First-principles data

Compound & System & Functional & Remark & Result \\
\hline
a-SiO$_2$ slab with 4.1 surface OH per nm² & H2 adsorbed on a full inhibitor layer of butylphosphonic acid (bound by BuPO3H2 + OH* → PC4H10O3* + H2O; 3.4 per nm²), 1.45 nm² cell & optB88-vdW//r2SCAN+rVV10 & r2SCAN+rVV10 missed its lab check on layers' densities and losses; one patch of a glass that a learned potential made; the slab has a lower form & molecular E$_{ads}$, negative for exothermic adsorption -0.18 eV \\
first transition state in the aqueous cleavage of the Si-N bond of Si(OH)3-N(SiH3)2 (a cluster model of silicon nitride) by NH2OH (by its O) & 3 further explicit waters, etchant at 1 mol/L, associative path; at this point: Si-O forms & B3LYP-D4/C-PCM & - & Si(central)–N(leaving) bond length 1.732 Å; abs(ν$_{imag}$) 87 cm⁻¹; Si···O distance for the bond being formed 2.316 Å; forming bond–leaving group bond angle 79 ° \\
free-standing (01-11) film of 3 cation layers cut from hexagonal (P-3m1) La2O3 & indexed on a 3.9 × 3.9 × 6.1 Å cell, bare & r2SCAN+rVV10 & not checked against measurements & surface energy σ (mean of both faces) 0.94 J/m^2; energy relative to the bulk hexagonal (P-3m1) phase 536.7 meV per cation; abs(E$_{vac}$(top face) − E$_{vac}$(bottom face)) 0.00 eV \\
amorphous InGaZnO4 of low density (5.24 g/cm³) & O atom (bonded to 1 Ga and 2 Zn; 3.06 Å from the defect) at interstitial H (charge -1; as H on metal; nearest metals Ga at 1.6 Å, Zn at 3.1 Å, Zn at 3.2 Å, Ga at 3.2 Å and Zn at 3.3 Å) & LAK on r2SCAN geometries & such values missed their lab check; a learned potential made the glass; usually not the lowest form at this charge & ¹⁷O C_Q 5.46 MHz \\